A Naᵢ center in ordered PbZr₀.₅Ti₀.₅O₃ (R3m) (with the pure elements as reservoirs) was studied in rev-vdW-DF2 with HSE06 band edges (remark: a lower state may be missing; not checked against measurements), where its E_form (E_F at midgap) equals 0.59 eV and its lowest-formation-energy charge state at midgap equals 1 e. Within r2SCAN+rVV10 with HSE06 band edges, a Fe(In) center in ordered In₀.₇₅Al₀.₂₅As (P-43m) (an ordered alloy, with the pure elements as reservoirs) (remark: not checked against measurements) is found to have an E_form (E_F at midgap) of 1.52 eV and a lowest-formation-energy charge state at midgap of 0.00 e. Within r2SCAN with HSE06 band edges, K on C's site in 3C-SiC (F-43m) (with the pure elements as reservoirs) (remark: not converged with the cell's size; an unsure finite-size correction; not checked against measurements) is found to have an E_form (E_F at midgap) of 9.83 eV and a lowest-formation-energy charge state at midgap of 3 e. Within HSE06, a Zn(Sn) center in rutile tin dioxide (with the pure elements as reservoirs) (remark: not checked against measurements) is found to have an E_form (E_F at midgap) of 4.97 eV, a lowest-formation-energy charge state at midgap of -2 e, a defect formation energy at the valence band maximum (q = +1) of 4.59 eV, a defect formation energy at the valence band maximum (q = -1) of 6.74 eV and a defect formation energy at the valence band maximum (q = -2) of 7.83 eV. Within r2SCAN with HSE06 band edges, a Ge(Si) center in quartz (silica) (P3₂21) (with the pure elements as reservoirs) (remark: not checked against measurements) is found to have an E_form (E_F at midgap) of 3.92 eV and a lowest-formation-energy charge state at midgap of 0.00 e. An Asᵢ center in cubic perovskite strontium titanate (with the pure elements as reservoirs) was studied in r2SCAN with HSE06 band edges (remark: a lower state may be missing; not checked against measurements), where its E_form (E_F at midgap) equals 3.28 eV and its lowest-formation-energy charge state at midgap equals 3 e. A Hᵢ center in wurtzite zinc oxide (P6₃mc) (with the pure elements as reservoirs) was studied in rev-vdW-DF2 with HSE06 band edges (remark: not checked against measurements), where its E_form (E_F at midgap) equals -0.20 eV and its lowest-formation-energy charge state at midgap equals 1 e. Within HSE06, a Sn(Ga) center in zinc-blende gallium antimonide (with the pure elements as reservoirs) (remark: an unsure finite-size correction; not checked against measurements) is found to have an E_form (E_F at midgap) of 0.89 eV, a lowest-formation-energy charge state at midgap of 1 e and a defect formation energy at the valence band maximum (q = +1) of 0.45 eV.